First-principles data

Within GGA-PBEsol, polar orthorhombic (Pca21) ZrO2 with In on 6.25% of the cation sites and compensating vacancies on 1.56% of the O sites (clamped to the polar phase's (111) plane at -2% biaxial strain, in its own lowest orientation, one quasi-random Zr30In2O63 cell) (remark: not checked against measurements) is found to have a shortest edge of the pseudocubic cell of 5.034 Å, a middle edge of the pseudocubic cell of 5.053 Å and a longest edge of the pseudocubic cell of 5.220 Å.
The 13 O atoms (those within 4 Å of the defect) at an O vacancy (charge 0; the missing O was bonded to 2 In, 1 Ga and 1 Zn; nearest metals In at 1.8 Å, Zn at 1.9 Å, In at 2.3 Å, Zn at 3.2 Å and Ga at 3.2 Å) in a-In–Ga–Zn–O with cation ratio In:Ga:Zn = 1:3:2 was studied in r²SCAN (remark: not checked against measurements; a learned potential made the glass; includes a lasting rearrangement of the glass), where its mean initial-state O 1s binding-energy shift (relative to the same atoms without the defect) equals 0.02 eV.
Ir interstitial in a-Zn2SiO4 (charge 0, mean over cells) was studied in r²SCAN (remark: a learned potential made the glass; charge or spin leaves the guest in some cells), where its Bader charge of Ir (at the start of migration) equals 0.39 e, its net spin moment (at the start of migration) equals 1 μB, its distance from Ir to its nearest atom (at the start of migration) equals 1.98 Å and its strain energy of the glass (at the start of migration) equals 3.09 eV.
The band of the symmetric Ge-Si stretch of Si bonded to two Ge (one mode per cell) at the reacting site after the step SiH2* → Si* + H2(g) (bridging the two atoms of one dimer (Ge and Ge)) on Si(001)-(2×1) with its outermost layer of Ge, otherwise H-terminated (2.4 nm² cell) was studied in r²SCAN+rVV10 (remark: not checked against measurements; the product may have lower forms), where its infrared intensity (per cell, field normal to the surface) equals 1.1 km/mol.
the homogeneous gas-phase protolytic reaction between Sn(CH3)4 and CH3SH producing Sn(CH3S)(CH3)3 and CH4 was studied in ωB97M-V//ωB97X-D3(BJ), where its Eckart tunneling factor at the highest transition state (100 °C) equals 5, its Eckart tunneling factor at the highest transition state (200 °C) equals 2.4, its Eckart tunneling factor at the highest transition state (300 °C) equals 1.8 and its Eckart tunneling factor at the highest transition state (400 °C) equals 1.5.
Within PBEsol on HSE06 geometries, the complex formed by carbon-site nitrogen and silicon-site titanium in 4H-CSi (4H polytype, charge 0, spin 1/2, on the hexagonal site of C and the quasi-cubic site of Si, about Cs symmetry, nucleus: Si with 1 N at 1.83 Å and 3 C at 1.86 to 1.89 Å, 3.0 Å from the atom with the most spin) (remark: the isotropic part lacks core polarization) is found to have an isotropic ²⁹Si hyperfine coupling a of -28.3 MHz and an axial ²⁹Si hyperfine coupling b (A∥ = a + 2b) of -0.18 MHz.
CN adlayer on Al-terminated D0_23 ZrAl3(110) (1.47 nm² cell) was studied in rev-vdW-DF2 (remark: the surface itself rearranges; at best metastable in rev-vdW-DF2; lies above a mixture of thinner and denser layers in rev-vdW-DF2), where its work function (5.4 per nm²) equals 4.74 eV.
Al on Ti's site next to Mg on Ti's site in rutile TiO2 in P42/mnm (charge 0, spin 1/2, about C1 symmetry, nucleus: Al with 6 O at 1.77 to 2.04 Å, part of the defect, 2.04 Å from the atom with the most spin) was studied in r²SCAN on HSE06 geometries (remark: a lower, rearranged state exists), where its quadrupole coupling eQVzz/h of ²⁷Al equals 5.59 MHz and its net spin on the atom (in its Voronoi cell) equals -0.005 electrons.
Within GGA-PBEsol, the band of the rock of CH3 bonded to N (mixed with the antisymmetric deformation of CH3 bonded to N; the highest in wavenumber of 3 such; 3 modes per cell) at the reacting site after the step Mg-O-H* + Hf(NMe2)4 → Mg-O-Hf(NMe2)3* + HNMe2 (earlier: MgCp2 binds at O-H and loses Cp as CpH, then H2O replaces the grafted group's Cp with OH, releasing CpH) on hydroxylated (101) face of α-cristobalite SiO2 with 4.9 OH nm⁻² present as single silanols (1.6 nm² cell) (remark: not checked against measurements; the product may have lower forms) is found to have an infrared intensity (per cell, field normal to the surface) of 23 km/mol.
the V_O + 2H defect close to the interface of HfO2/SiO2 on Si0.75Ge0.25(001) strained to match Si (1.3 Å into the amorphous SiO2 from interface 1, the upper (001) face of Si0.75Ge0.25 against SiO2) was studied in HSE (remark: one site in one model; the passivant doesn't stay bonded at the defect; its depth differs with its charge; this method missed its lab check), where its isotropic Si-29 hyperfine coupling of the atom with the most spin (charge state +1) equals -459.8 MHz.
The complex formed by oxygen-site nitrogen and an yttrium monovacancy in C-type O3Y2 (charge +2, on the Y site with 6 O at 2.25 to 2.33 Å, atom: Y with 5 O at 2.17 to 2.28 Å, 2.4 Å from the defect) was studied in r²SCAN ΔSCF (remark: such values missed their lab check, which had only other elements), where its core-level Y 3d binding-energy shift (relative to the same site in the perfect crystal) equals 0.78 eV, its core-level Y 3d binding-energy shift (relative to the mean over Y's sites in the perfect crystal) equals 0.76 eV, its initial-state part of the Y 3d shift (relative to the same site in the perfect crystal) equals 0.83 eV and its final-state (screening) part of the Y 3d shift (relative to the same site in the perfect crystal) equals -0.05 eV.
Within DD-PBE0 on HSE06 geometries, Cr on La's site in hexagonal La2O3 in P-3m1 (charge -2, spin 5/2, about C1 symmetry, nucleus: O with 5 La at 2.42 to 2.80 Å, 3.0 Å from the atom with the most spin) (remark: this charge is never the stable one; the ground state is unsure) is found to have an isotropic ¹⁷O hyperfine coupling a of -5.54 MHz, an axial ¹⁷O hyperfine coupling b (A∥ = a + 2b) of -1.35 MHz, a quadrupole coupling eQVzz/h of ¹⁷O of 0.98 MHz and a net spin on the atom (in its Voronoi cell) of 0.060 electrons.